Calculated properties

SevenNet-0 (machine-learned potential) gives rhombohedral Sr3CaN2Br2 (R-3m) an enthalpy of formation of -1.31 eV/atom.
WC predicts that orthorhombic Ba2ZnAsP (Ima2) has a me* of 0.41 m₀.
MACE-MPA-0 (machine-learned potential) gives trigonal CsKPH (P3m1) an enthalpy of formation of -0.32 eV/atom.
LDA predicts that trigonal lithium strontium copper fluoride (LiSrCuF6) (P312) has a maximum site-projected spin moment of 1.089 Bohr magnetons.
optB88-vdW predicts that tetragonal AgLu2AsSe2 (I-4m2) has a lowest zone-center optical phonon frequency (negative if imaginary) of 28.25 1/cm.
r2SCAN predicts that Zr2Co2NiPd (C2/m) has a density of states within about 0.2 eV of the Fermi energy of 1.121 states/eV per atom.
r2SCAN+SOC gives tetragonal Ta-Nb compound Ta3Nb4 (I4/mmm) (biaxially strained by -1.6% in the (001) plane) a cell volume per atom of 17.8 Å³/atom.
r2SCAN+SOC predicts that rhombohedral platinum monogermanide (R-3m) has a density of states within about 0.2 eV of the Fermi energy of 0.325 states/eV per atom and an average Fermi velocity of 10.18 10⁵ m/s.